Simulation summary

At the DFT (PBEsol) level, randomly placed Al vacancies in intermetallic RuAl in Pm-3m (2.8 per 100 lattice sites, or 6% of the Al sites) shows an rms displacement u_rms of atoms from their lattice sites of 0.08 Å and a largest principal strain against the perfect crystal at equal volume (in any cell, uncertain by up to 2 points) of 0.1 %. According to DFT (PBEsol), randomly placed O atoms on C sites in tungsten carbide WC in P-6m2 (5.9 per 100 lattice sites, or 12% of the C sites) has an rms displacement u_rms of atoms from their lattice sites of 0.02 Å and a largest principal strain against the perfect crystal at equal volume (in any cell, uncertain by up to 2 points) of 0.2 %. According to DFT (PBEsol), randomly placed Ti atoms on Ta sites in tantalum nitride Ta2N in P-3m1 (12.1 per 100 lattice sites, or 18% of the Ta sites) has an rms displacement u_rms of atoms from their lattice sites of 0.03 Å and a largest principal strain against the perfect crystal at equal volume (in any cell, uncertain by up to 2 points) of 0.5 %. According to DFT (PBEsol), randomly placed Si vacancies in CaSi in Cmcm (6.2 per 100 lattice sites, or 12% of the Si sites) has an rms displacement u_rms of atoms from their lattice sites of 0.10 Å and a largest principal strain against the perfect crystal at equal volume (in any cell, uncertain by up to 2 points) of 3.0 %. At the DFT (PBEsol) level, randomly placed Mo atoms on Si sites in molybdenum silicide Mo3Si in Pm-3n (12.0 per 100 lattice sites, or 48% of the Si sites) shows an rms displacement u_rms of atoms from their lattice sites of 0.04 Å and a largest principal strain against the perfect crystal at equal volume (in any cell, uncertain by up to 2 points) of 0.1 %. At the DFT (PBEsol) level, randomly placed B atoms on Si sites in NiSi2 in Fm-3m (5.8 per 100 lattice sites, or 9% of the Si sites) shows an rms displacement u_rms of atoms from their lattice sites of 0.07 Å and a largest principal strain against the perfect crystal at equal volume (in any cell, uncertain by up to 2 points) of 1.0 %. According to DFT (PBEsol), randomly placed Al vacancies in intermetallic CuAl2 in I4/mcm (11.9 per 100 lattice sites, or 18% of the Al sites) (remark: the lattice partly rebuilt itself on relaxing; a cell changed shape, which a film might not allow) has an rms displacement u_rms of atoms from their lattice sites of 0.97 Å and a largest principal strain against the perfect crystal at equal volume (in any cell, uncertain by up to 2 points) of 17.6 %. According to DFT (PBEsol), antisite disorder in TiSi2 in Cmcm (long-range order parameter 0.50, where 1 is ordered and 0 random) (remark: the lattice partly rebuilt itself on relaxing; a cell changed shape, which a film might not allow) has an rms displacement u_rms of atoms from their lattice sites of 0.53 Å and a largest principal strain against the perfect crystal at equal volume (in any cell, uncertain by up to 2 points) of 10.6 %. At the DFT (PBEsol) level, randomly placed P atoms on Ir sites in Ir in Fm-3m (12.0 per 100 lattice sites) (remark: many defects may have changed form on relaxing; not fully relaxed) shows an rms displacement u_rms of atoms from their lattice sites of 0.31 Å and a largest principal strain against the perfect crystal at equal volume (in any cell, uncertain by up to 2 points) of 0.8 %. At the DFT (PBEsol) level, randomly placed Ni atoms on Si sites in nickel silicide Ni2Si in Pnma (12.0 per 100 lattice sites, or 36% of the Si sites) (remark: a cell changed shape, which a film might not allow) shows an rms displacement u_rms of atoms from their lattice sites of 0.30 Å and a largest principal strain against the perfect crystal at equal volume (in any cell, uncertain by up to 2 points) of 3.8 %. According to DFT (PBEsol), randomly placed interstitial N atoms in Mo in Im-3m (3.0 per 100 lattice sites) has an rms displacement u_rms of atoms from their lattice sites of 0.11 Å, a largest principal strain against the perfect crystal at equal volume (in any cell, uncertain by up to 2 points) of 0.6 % and an average interstitial–Mo coordination number of 6. At the DFT (PBEsol) level, randomly placed Al atoms on Hf sites in Al3Hf in I4/mmm (D022 structure, 6.2 per 100 lattice sites, or 25% of the Hf sites) shows an rms displacement u_rms of atoms from their lattice sites of 0.07 Å and a largest principal strain against the perfect crystal at equal volume (in any cell, uncertain by up to 2 points) of 2.8 %. According to DFT (PBEsol), randomly placed Cl atoms on N sites in W2N in I41/amd (6.2 per 100 lattice sites, or 19% of the N sites) (remark: the lattice partly rebuilt itself on relaxing; a cell changed shape, which a film might not allow; not fully relaxed) has an rms displacement u_rms of atoms from their lattice sites of 0.38 Å and a largest principal strain against the perfect crystal at equal volume (in any cell, uncertain by up to 2 points) of 5.8 %. According to DFT (PBEsol), randomly placed Al atoms on Ni sites in Ni2Al3 in P-3m1 (12.0 per 100 lattice sites, or 30% of the Ni sites) (remark: many defects may have changed form on relaxing) has an rms displacement u_rms of atoms from their lattice sites of 0.34 Å and a largest principal strain against the perfect crystal at equal volume (in any cell, uncertain by up to 2 points) of 0.7 %. According to DFT (PBEsol), antisite disorder in tantalum silicide Ta2Si in I4/mcm (long-range order parameter 0.74, where 1 is ordered and 0 random) has an rms displacement u_rms of atoms from their lattice sites of 0.31 Å and a largest principal strain against the perfect crystal at equal volume (in any cell, uncertain by up to 2 points) of 1.1 %. According to DFT (PBEsol), antisite disorder in intermetallic AuAl in P21/m (long-range order parameter 0.00, where 1 is ordered and 0 random) (remark: the perfect host distorts too; the lattice partly rebuilt itself on relaxing; a cell changed shape, which a film might not allow; not fully relaxed) has an rms displacement u_rms of atoms from their lattice sites of 1.13 Å and a largest principal strain against the perfect crystal at equal volume (in any cell, uncertain by up to 2 points) of 14.6 %. At the DFT (PBEsol) level, randomly placed Au vacancies in intermetallic AuAl2 in Fm-3m (5.8 per 100 lattice sites, or 17% of the Au sites) (remark: many defects may have changed form on relaxing) shows an rms displacement u_rms of atoms from their lattice sites of 0.20 Å and a largest principal strain against the perfect crystal at equal volume (in any cell, uncertain by up to 2 points) of 1.2 %. According to DFT (PBEsol), randomly placed O atoms on N sites in zirconium nitride ZrN in Fm-3m (2.9 per 100 lattice sites, or 6% of the N sites) has an rms displacement u_rms of atoms from their lattice sites of 0.03 Å and a largest principal strain against the perfect crystal at equal volume (in any cell, uncertain by up to 2 points) of 0.3 %. At the DFT (PBEsol) level, randomly placed Al vacancies in intermetallic Al3Ir in P63/mmc (6.2 per 100 lattice sites, or 8% of the Al sites) (remark: the perfect host distorts too) shows an rms displacement u_rms of atoms from their lattice sites of 0.19 Å and a largest principal strain against the perfect crystal at equal volume (in any cell, uncertain by up to 2 points) of 1.7 %. At the DFT (PBEsol) level, randomly placed Ti vacancies in titanium nitride TiN in Fm-3m (12.0 per 100 lattice sites, or 24% of the Ti sites) shows an rms displacement u_rms of atoms from their lattice sites of 0.18 Å and a largest principal strain against the perfect crystal at equal volume (in any cell, uncertain by up to 2 points) of 0.9 %. At the DFT (PBEsol) level, antisite disorder in intermetallic Al3Ti in I4/mmm (D022 structure, long-range order parameter 0.75, where 1 is ordered and 0 random) shows an rms displacement u_rms of atoms from their lattice sites of 0.06 Å and a largest principal strain against the perfect crystal at equal volume (in any cell, uncertain by up to 2 points) of 2.8 %. According to DFT (PBEsol), randomly placed Si vacancies in chromium silicide Cr3Si in Pm-3n (6.2 per 100 lattice sites, or 25% of the Si sites) has an rms displacement u_rms of atoms from their lattice sites of 0.05 Å and a largest principal strain against the perfect crystal at equal volume (in any cell, uncertain by up to 2 points) of 0.1 %. At the DFT (PBEsol) level, randomly placed Al vacancies in intermetallic Al5W in P6322 (6.2 per 100 lattice sites, or 8% of the Al sites) (remark: many defects may have changed form on relaxing) shows an rms displacement u_rms of atoms from their lattice sites of 0.27 Å and a largest principal strain against the perfect crystal at equal volume (in any cell, uncertain by up to 2 points) of 0.9 %. According to DFT (PBEsol), randomly placed Re atoms on Al sites in intermetallic Re2Al in I4/mmm (6.2 per 100 lattice sites, or 19% of the Al sites) has an rms displacement u_rms of atoms from their lattice sites of 0.06 Å and a largest principal strain against the perfect crystal at equal volume (in any cell, uncertain by up to 2 points) of 1.3 %. At the DFT (PBEsol) level, randomly placed V atoms on Si sites in vanadium silicide VSi2 in P6222 (3.2 per 100 lattice sites, or 5% of the Si sites) shows an rms displacement u_rms of atoms from their lattice sites of 0.04 Å and a largest principal strain against the perfect crystal at equal volume (in any cell, uncertain by up to 2 points) of 0.5 %. According to DFT (PBEsol), randomly placed P atoms on Al sites in Al in Fm-3m (5.8 per 100 lattice sites) has an rms displacement u_rms of atoms from their lattice sites of 0.10 Å and a largest principal strain against the perfect crystal at equal volume (in any cell, uncertain by up to 2 points) of 0.9 %. At the DFT (PBEsol) level, randomly placed Si atoms on Ta sites in Ta in Im-3m (6.0 per 100 lattice sites) shows an rms displacement u_rms of atoms from their lattice sites of 0.07 Å and a largest principal strain against the perfect crystal at equal volume (in any cell, uncertain by up to 2 points) of 0.6 %. According to DFT (PBEsol), antisite disorder in intermetallic NiAl in Pm-3m (long-range order parameter 0.00, where 1 is ordered and 0 random) (remark: the lattice partly rebuilt itself on relaxing; a cell changed shape, which a film might not allow) has an rms displacement u_rms of atoms from their lattice sites of 0.69 Å and a largest principal strain against the perfect crystal at equal volume (in any cell, uncertain by up to 2 points) of 10.8 %. According to DFT (PBEsol), randomly placed Al atoms on Lu sites in intermetallic Al3Lu in Pm-3m (5.8 per 100 lattice sites, or 23% of the Lu sites) has an rms displacement u_rms of atoms from their lattice sites of 0.06 Å and a largest principal strain against the perfect crystal at equal volume (in any cell, uncertain by up to 2 points) of 0.1 %. According to DFT (PBEsol), randomly placed interstitial H atoms in Ti in P63/mmc (6.2 per 100 lattice sites) has an rms displacement u_rms of atoms from their lattice sites of 0.04 Å, a largest principal strain against the perfect crystal at equal volume (in any cell, uncertain by up to 2 points) of 0.5 % and an average interstitial–Ti coordination number of 6. At the DFT (PBEsol) level, randomly placed Rh vacancies in Rh2Si in Pnma (6.2 per 100 lattice sites, or 9% of the Rh sites) (remark: the perfect host distorts too) shows an rms displacement u_rms of atoms from their lattice sites of 0.14 Å and a largest principal strain against the perfect crystal at equal volume (in any cell, uncertain by up to 2 points) of 1.8 %. At the DFT (PBEsol) level, randomly placed interstitial O atoms in Cu in Fm-3m (2.9 per 100 lattice sites) shows an rms displacement u_rms of atoms from their lattice sites of 0.09 Å, a largest principal strain against the perfect crystal at equal volume (in any cell, uncertain by up to 2 points) of 1.1 % and an average interstitial–Cu coordination number of 6.